Computed values

According to r2SCAN on r2SCAN+rVV10 geometries, a surface Mo atom (bonded to 10 Mo, and to F and S of the adsorbate; level with the adsorbate-free surface's top heavy atom; one of 3 alike) beside reacted SF6 (split into S (on Mo) and 6 × F (on Mo)) on pristine molybdenum (110) substrate (coverage 0.89 × 10¹⁴ cm⁻²) (remark: other products may be lower) has a ground-state partial charge on Mo from Bader analysis of 0.39 e, a Bader charge of Mo with the core hole (hole charge included) of -0.05 e and a spread of the Mo 3d5/2 initial-state shifts across like atoms (highest minus lowest) of 0.14 eV.